r²SCAN+rVV10 gives the reaction SiH4(g) → SiH3* + H* (dissociative adsorption) at two atoms of one trimer (bare As and bare As) on clean (2×2)-reconstructed InAs(111)B surface (1.92 nm² cell) (remark: this method missed its lab check on barriers) an activation energy with respect to the adsorbed reactant of 1.92 eV, a transition-state energy relative to the separated reactants of 1.64 eV and an overall energy barrier (largest rise from any state to a later one) of 1.92 eV.
rev-vdW-DF2//r²SCAN+rVV10 gives the reaction GeH3Cl(g) → GeH3* + Cl* (dissociative adsorption; GeH3 goes to the Si rest atom and Cl to the Si adatom) at an adatom and the nearest rest atom (bare Si and bare Si) on clean Si(111)-2×2 with adatoms (1.54 nm² cell) (remark: r2SCAN+rVV10 missed its lab check on barriers) an activation energy with respect to the adsorbed reactant of 0.40 eV, a transition-state energy relative to the separated reactants of 0.06 eV, a reverse reaction barrier of 2.34 eV and an overall energy barrier (largest rise from any state to a later one) of 0.40 eV.
rev-vdW-DF2 on r²SCAN+rVV10 geometries predicts that the reaction Si-O + NH3 → Si-NH2 + H-O of one molecule with one Si-O bond in amorphous TiSi2O6 (at one 1.66 Å bond picked for a low transition state, with the attacked Si bonded to 4 O, and the leaving O to 1 Si and 1 Ti at an angle of 142° to the bond) (remark: barely checked against measurements; a learned potential made the glass; other bonds change too; probably about 0.2 eV too low, to judge by coupled cluster on molecules; the search is unsure in glasses with a metal; the highest of 2 saddles; next to no barrier is left with zero-point energy) has a ΔE‡ relative to the molecule's lowest minimum beside the bond of 0.04 eV.
r²SCAN+rVV10 predicts that the reaction Hf-O + H2S → Hf-SH + H-O of one molecule with one Hf-O bond in amorphous-phase HfO2 (at the bond with the lowest transition state found) (remark: barely checked against measurements; a learned potential made the glass; probably about 0.2 eV too low, to judge by coupled cluster on molecules; the search is unsure in glasses with a metal; the molecule may have easier ways to react; the attacked bond doesn't fully break; a higher saddle may lie on the way) has a ΔE‡ relative to the molecule's lowest minimum beside the bond of 0.88 eV.
RPBE//r²SCAN+rVV10 predicts that the reaction O-Fe(C5H5)* + H2O → O-Fe(OH)* + CpH (co-reactant's ligand exchange; following O-H* + FeCp2 → O-Fe(C5H5)* + CpH; the grafted Fe is bonded to one O and one OH of the surface) on α-cristobalite SiO2(101) with 4.9 single silanols per nm² (1.63 nm² cell) (remark: r2SCAN+rVV10 missed its lab check on barriers) has an activation energy (largest minimum-to-saddle rise) of 0.82 eV, a transition-state energy relative to the separated reactants of 0.37 eV, a reverse barrier relative to an intermediate state of 1.09 eV and an overall activation energy, largest rise from any state to a later one, with desorption included of 0.93 eV.
HSE06-D3(BJ)//r²SCAN+rVV10 predicts that the ligand transfer F* + Sn(acac)2 → acac* + SnF(acac), which hands acac to a top Ga atom (originally bonded to 5 F) on amorphous GaF3 model (1.39 nm² cell) (remark: r2SCAN+rVV10 missed its lab check on barriers; a lower path may exist; one site of one small amorphous model) has a reaction barrier with respect to the adsorbed reactant of 0.73 eV, a transition-state energy relative to the separated reactants of -0.94 eV and a reverse activation barrier relative to the adsorbed products of 1.19 eV.
r²SCAN+rVV10 predicts that the etch step *Al + *OH + HCl(g) → *Al-Cl + H2O(g) (HCl turning OH into H2O) on hydroxylated α-Al2O3(1-102), with 4.1 terminal OH and 4.1 bridging OH per nm² (1.22 nm² cell) (remark: not checked against measurements; no saddle was found) has an energy barrier measured from the path's initial state of 0.00 eV.
RPBE//r²SCAN+rVV10 gives the reaction ZnEt* → Zn* + Et* (further dissociation; following ZnEt2 → ZnEt* + Et*; the grafted Zn is bonded to three W of the surface) on bare W(110) facet (1.13 nm² cell) (remark: not checked against measurements; the saddle may be that of another motion) a reaction barrier of 0.73 eV and a reverse reaction barrier of 0.26 eV.
rev-vdW-DF2//r²SCAN+rVV10 predicts that the reaction O-H* + Sn(tBu)(NMe2)3 → O-Sn(tBu)(NMe2)2* + HNMe2 (first ligand exchange) on hydroxylated (111) surface of bixbyite-type In2O3, bearing 3.4 bridging OH groups per square nanometre (1.78 nm² cell) (remark: r2SCAN+rVV10 missed its lab check on barriers) has an activation energy with respect to the adsorbed reactant of -0.12 eV, a transition-state energy relative to the separated reactants of -1.39 eV and an E_a,rev (from adsorbed products) of 0.15 eV.
rev-vdW-DF2//r²SCAN+rVV10 gives the etch step (*N)2(*NH)Si(NH2) + HF(g) + NH3(g) → (*N)2SiF(NH2)···*NH2 + NH3(g) (HF adding across the Si-N back bond (to *NH), with NH3 as the proton's relay) on a-Si3N4 with 4.3 NH2/nm² and 4.3 NH/nm² (at the Si that starts bonded to N at 1.71, N at 1.71, N at 1.81 and N at 1.85 Å, 1.16 nm² cell) (remark: r2SCAN+rVV10 missed its lab check on barriers; a higher saddle may lie on the way; a lower path may exist; its edge-sharing tetrahedra may be unusually reactive; one patch of a glass that a learned potential made; one site of one small amorphous model; other bonds change too; the saddle covers only a later part of the step; the surface is metastable, as it has a lower form) a reaction barrier measured from the adsorbed initial state of 0.88 eV and a transition-state energy relative to the separated reactants of -0.66 eV.
rev-vdW-DF2 on r²SCAN+rVV10 geometries predicts that the reaction Ta-O + HBr → Ta-Br + H-O of one molecule with one Ta-O bond in amorphous-phase Ta2O5 (at the bond with the lowest transition state found) (remark: barely checked against measurements; a learned potential made the glass; probably about 0.2 eV too low, to judge by coupled cluster on molecules; the search is unsure in glasses with a metal; the molecule may have easier ways to react; the attacked bond doesn't fully break) has a ΔE‡ relative to the molecule's lowest minimum beside the bond of 0.23 eV.
RPBE//r²SCAN+rVV10 gives the ligand transfer F* + AlCl(CH3)2 → CH3* + AlFCl(CH3), which hands CH3 to a top Mg atom (originally bonded to 5 F) on MgF2 surface with (110) orientation (1.58 nm² cell) (remark: r2SCAN+rVV10 missed its lab check on barriers; a higher saddle may lie on the way; a lower path may exist; the barrier may be largely the molecule's release from another site; the saddle may be that of another motion) a reaction barrier with respect to the adsorbed reactant of 1.88 eV, a transition-state energy relative to the separated reactants of 1.01 eV and a reverse activation barrier relative to the adsorbed products of 0.42 eV.